Simulation summary

Crystal, Space group, Functional, Remark, Calculated minimum direct band gap [eV]
monoclinic PrTa3O9, P2_1/m, HSE06, 4f levels left out, 4.92